Calculated properties

Calculations on calcium manganese arsenide (CaMn2As2) [P-3m1] with N12 (remark: not the ground state) yield a net magnetic moment of 0.75 μB/atom.

With r2SCAN meta-GGA, we obtain for the Y-Mn-Co compound YMn2Co2 [I4/mmm] (biaxially strained by +1% in the (110) plane, cell otherwise fixed) (remark: doubtful) a net magnetic moment of 0.00 μB/atom.